Calculated properties

We ran LAK on r2SCAN geometries on a Ga atom (bonded to 5 O at 1.89 to 1.99 Å) in a-InGaZnO₄ obtained at a quenching rate of 3 K ps⁻¹ (non-defective cell, melt-quench realization 8) (remark: such values missed their lab check; a learned potential made the glass) and found that its ⁷¹Ga quadrupole coupling C_Q (eQV_zz/h) is 4.3 MHz.